Calculated properties

formula & space group & theory & plasma frequency [eV] & rms Fermi velocity [×10⁵ m/s] & resistivity times mean free path [×10⁻¹⁶ Ω m²] & lowest plasma frequency [eV] & highest plasma frequency [eV] & resistivity times mean free path along best axis [×10⁻¹⁶ Ω m²] \\
\hline
monoclinic iron nickel arsenide Fe3NiAs8 & P2/m & r2SCAN & 2.53 & 4.23 & 33.6 & 1.18 & 3.97 & 13.8 \\